{"formula": "titanium germanide TiGe2", "sg": "Fddd", "case": "γ-line for a rigid shift of 1/2[01-1] on the (011) plane, cut between planes with d = 2.18 Å, axes chosen so that c > a > b", "xc": "r²SCAN", "remark": "not checked against measurements", "unstable stacking fault energy (also relaxed sideways) [mJ/m²]": 1279, "fraction of the slip at the energy's maximum (also relaxed sideways)": 0.31}